First-principles data

| Crystal | Space group | Case | Method | Remark | Result |
|---|---|---|---|---|---|
| WRuTiN3 | Pm, No. 6 | - | PBEsol | - | N(E) within ~0.4 eV of EF 0.443 states/eV per atom |
| Sn2CuAu | P-3m1, No. 164 | - | PBE | - | N(E) within ~0.4 eV of EF 0.327 states/eV per atom |
| Al5Cu | Pmmn, No. 59 | - | r²SCAN | - | N(E) within ~0.4 eV of EF 0.368 states/eV per atom |
| Fe4NbSc | P-6m2, No. 187 | at 7.5 GPa | PBE | - | N(E) within ~0.4 eV of EF 1.074 states/eV per atom; spin polarization near EF -5.63 %; maximum spin magnetic moment on a single atom 1.609 Bohr magnetons |
| GeSi6C6Sn | R3m, No. 160 | -1% uniaxial strain along [11-20] | GFN1-xTB (tight binding) | - | N(E) within ~0.4 eV of EF 0.091 states/eV per atom |
| Ni3CoSi8 | Cmmm, No. 65 | -1.5% uniaxial strain along [001] | PBE | - | N(E) within ~0.4 eV of EF 0.218 states/eV per atom; strain energy per atom 1.964 meV atom⁻¹; stress along the uniaxial loading direction (positive for tension) -2.806 GPa |
| Mo7WN8 | P3m1, No. 156 | -1.5% biaxial strain in the (0001) plane | AM05 | - | N(E) within ~0.4 eV of EF 0.423 states/eV per atom |
| Nb3CoS6 | P6_322, No. 182 | +3% biaxial strain in the (0001) plane, other dimensions held | LDA | - | N(E) within ~0.4 eV of EF 0.545 states/eV per atom |
| Al3AgNi | P3m1, No. 156 | +1.2% biaxial strain in the (0001) plane | LDA | - | N(E) within ~0.4 eV of EF 0.216 states/eV per atom; strain energy per atom 3.652 meV atom⁻¹; mean in-plane normal stress in the tension-positive convention 3.241 GPa |
| Ta5MoC6 | C2/m | at 20 GPa | PBEsol | - | N(E) within ~0.4 eV of EF 0.324 states/eV per atom |
| TaNbSSe3 | P3m1 | +1.5% biaxial strain in the (0001) plane | LDA | doubtful | N(E) within ~0.4 eV of EF 0.696 states/eV per atom |
| Al2TiLa3O9 | Cmmm, No. 65 | +1.6% biaxial strain in the (001) plane | WC | - | N(E) within ~0.4 eV of EF 0.241 states/eV per atom; spin polarization near EF 45.81 %; maximum spin magnetic moment on a single atom 0.658 Bohr magnetons |
| Mo2WNbS8 | Imm2, No. 44 | +1% biaxial strain in the (010) plane | PBE+D3(BJ) | - | N(E) within ~0.4 eV of EF 0.227 states/eV per atom; strain energy per atom 2.974 meV atom⁻¹; mean in-plane normal stress in the tension-positive convention 2.648 GPa |
| Al8Cu3Pt | C222, No. 21 | -1% biaxial strain in the (100) plane | RPBE | - | N(E) within ~0.4 eV of EF 0.381 states/eV per atom |
| MoWTe4 | Pm, No. 6 | +2% biaxial strain in the (001) plane | PBE | - | N(E) within ~0.4 eV of EF 0.349 states/eV per atom |
| VW2Ti3N6 | Amm2, No. 38 | - | rev-vdW-DF2 | - | N(E) within ~0.4 eV of EF 0.407 states/eV per atom |
| PbGe5C2 | P3m1, No. 156 | at 1.5 GPa | LDA | - | N(E) within ~0.4 eV of EF 0.198 states/eV per atom |
| Ti2MoHfO8 | Cmmm, No. 65 | - | PBEsol | - | N(E) within ~0.4 eV of EF 0.325 states/eV per atom; spin polarization near EF 56.33 %; maximum spin magnetic moment on a single atom 1.266 Bohr magnetons |
| Rh3CaSrO8 | R3m, No. 160 | - | r²SCAN | - | N(E) within ~0.4 eV of EF 0.494 states/eV per atom; spin polarization near EF -18.65 %; maximum spin magnetic moment on a single atom 0.158 Bohr magnetons |
| TiMo2PtS8 | P3m1 | - | r²SCAN | - | N(E) within ~0.4 eV of EF 0.286 states/eV per atom |
| Ge2SiC | Pmm2, No. 25 | at 5 GPa | PBEsol | - | N(E) within ~0.4 eV of EF 0.143 states/eV per atom |
| Ag9InSn2 | P-6m2 | - | revPBE | - | N(E) within ~0.4 eV of EF 0.318 states/eV per atom |
| RuTiO4 | P-42_1m, No. 113 | -1% biaxial strain in the (100) plane | TPSS | - | N(E) within ~0.4 eV of EF 0.492 states/eV per atom |
| Ti3W9Al4 | C2 | - | PBEsol | - | N(E) within ~0.4 eV of EF 0.722 states/eV per atom |